Calculated properties

Compound & Case & Method & Remark & Result \\
\hline
reaction Al(EtCp)(CH3)* → Al(CH3)* + (EtCp)* on Al-terminated NiAl(100) & - & harmonic transition-state theory on RPBE//rev-vdW-DF2 & - & log10 of the reverse rate constant in s⁻¹ at 300 °C, per site at unit coverages -2.9 \\
bond cleavage in adsorbed CH3C(CH2)CH3 yielding CH3C(CH)CH3* + H* on the Mo/Si termination of tetragonal MoSi2(110) & - & harmonic transition-state theory on RPBE//rev-vdW-DF2 & - & log10 of the reverse rate constant in s⁻¹ at 300 °C, per site at unit coverages 9.0; log10 of the reactive sticking probability at 300 °C -11.2 \\
the reaction Ru(CO)2* → Ru(CO)* + CO* on Ru/Si-terminated CsCl-type RuSi(110) precovered with 8.2 SiCl per nm² & 0.97 nm² cell & harmonic transition-state theory on optB88-vdW//rev-vdW-DF2 & the same calculation in rev-vdW-DF2 missed its lab check on clean surfaces' barriers; the layer rearranges into a higher form than its reference, and a lower one may exist; the layer rearranges into a lower form than its reference; the layer has a lower arrangement that the search missed; the barrier may be too high, as the path starts above the reactants' lowest state; the surface itself rearranges; the search may have missed a lower arrangement of the layer; the layer is metastable; no saddle was found on the path & log10 of the reverse rate constant in s⁻¹ at 300 °C, per site at unit coverages -15.5 \\
reaction Rh(EtCp)(cod)* → Rh(cyclo[CCH2CH2CHCHCH2CH2CH])(EtCp)* + H* on Rh(211) & cod: 1,5-cyclooctadiene & harmonic transition-state theory on RPBE//rev-vdW-DF2 & an adsorbate's ring lies on the surface, and has nearly left its metal & log10 of the reverse rate constant in s⁻¹ at 300 °C, per site at unit coverages -3.7 \\
reaction IrO(MeCp)* → Ir(MeCp)* + O* on Ir(100) & - & harmonic transition-state theory on RPBE//rev-vdW-DF2 & - & log10 of the reverse rate constant in s⁻¹ at 300 °C, per site at unit coverages -3.0 \\
the reaction SiF2I2* → SiF2I* + I* on Co/Si-terminated CoSi2(110) & - & harmonic transition-state theory on RPBE//rev-vdW-DF2 & - & log10 of the reverse rate constant in s⁻¹ at 300 °C, per site at unit coverages -1.3; log10 of the reactive sticking probability at 300 °C -8.2 \\
reaction Al(C2H5)(EtCp)* → Al(EtCp)* + C2H5* on Al-terminated Ni2Al3(10-11) & - & harmonic transition-state theory on RPBE//rev-vdW-DF2 & the barrier may be too low, as DFT didn't follow the whole path; the barrier may be far too high, as the path may not begin at the reactant's lowest pose & log10 of the reverse rate constant in s⁻¹ at 300 °C, per site at unit coverages 2.9 \\
reaction Al(C2H5)(EtCp)* → Al(EtCp)* + C2H5* on Al/Ru-terminated RuAl(110) & - & harmonic transition-state theory on RPBE//rev-vdW-DF2 & - & log10 of the reverse rate constant in s⁻¹ at 300 °C, per site at unit coverages 2.5 \\
reaction Zr(N(CH3)2)3(Cp)* → Zr(cyclo[CCHCHCHCH])(N(CH3)2)3* + H* on Al-terminated D023-ZrAl3(110) & - & harmonic transition-state theory on RPBE//rev-vdW-DF2 & - & log10 of the reverse rate constant in s⁻¹ at 300 °C, per site at unit coverages 3.2; log10 of the reactive sticking probability at 300 °C -18.3 \\
SiHCl3(a) → SiCl3(a) + H(a) on Si-terminated Mo3Si(110) predosed to a coverage of 11.8 N atoms/nm² & in-plane cell area 1.35 nm² & harmonic transition-state theory on optB88-vdW//rev-vdW-DF2 & the same calculation in rev-vdW-DF2 missed its lab check on clean surfaces' barriers; the surface itself rearranges; the layer rearranges into a lower form than its reference; the layer rearranges into a higher form than its reference, and a lower one may exist; the layer has a lower arrangement that the search missed; counts from the reactant's rearranged layer; may include a further rebuilding of the surface & log10 of the reverse rate constant in s⁻¹ at 300 °C, per site at unit coverages -5.1 \\
HCOOH(a) → HCO(a) + OH(a) on Mo(321) precovered with 9.0 × 10¹⁴ CO/cm² & in-plane cell area 1.11 nm² & harmonic transition-state theory on r2SCAN+rVV10//rev-vdW-DF2 & the same calculation in rev-vdW-DF2 missed its lab check on clean surfaces' barriers; the layer rearranges into a higher form than its reference, and a lower one may exist; the layer has a lower arrangement that the search missed; the barrier may be too high, as the path starts above the reactants' lowest state; the search may have missed a lower arrangement of the layer & log10 of the reverse rate constant in s⁻¹ at 300 °C, per site at unit coverages -1.9 \\
reaction Pt(CH3)(Cp)* → Pt(CH3)* + (Cp)* on Pt(111) & - & harmonic transition-state theory on rev-vdW-DF2 & this method missed its lab check on barriers; the saddle has no imaginary mode on a rigid slab & log10 of the reverse rate constant in s⁻¹ at 300 °C, per site at unit coverages 8.0 \\